DFT results

| Formula | Case | Theory | Remark | Result |
|---|---|---|---|---|
| CO adsorbed on the clean TaC(100) surface | adsorbed without dissociation, 0.78/nm² | RPBE | - | shortest adsorbate–surface C–Ta distance 2.17 Å |
| Ta(NMe2)5 adsorbed on bare θ-TaN(0001), ending in Ta | adsorbed without dissociation, 1.12/nm² | r²SCAN+rVV10 | the surface is metastable, as it has a lower form; at best metastable, as a reacted form is lower in r2SCAN+rVV10 | shortest adsorbate–surface C–Ta distance 2.66 Å; shortest adsorbate–surface N–Ta distance 2.27 Å; shortest adsorbate–surface H–Ta distance 2.03 Å; maximum change in Ta–N bond length upon adsorption 0.363 Å; maximum change in C–H bond length upon adsorption 0.040 Å; maximum change in C–N bond length upon adsorption 0.027 Å |